First-principles data

DFT-PBEsol predicts that MgLaCuZn(110) (F-43m) (9.7-Å-thick slab) has a work function φ of 3.0 eV.

vdW-DF3-opt1 predicts that the (001) surface of CaInF6 (Fm-3m) (4.3 Å film) has a work function φ of 9.4 eV.

DFT-PBEsol predicts that Y4AuAl3(110) (P4/mmm) (12.6-Å-thick slab) has a work function φ of 3.6 eV.

DFT-HSE06 gives MgScZr2(110) (Pmm2) (10.3-Å-thick slab) a work function φ of 3.9 eV.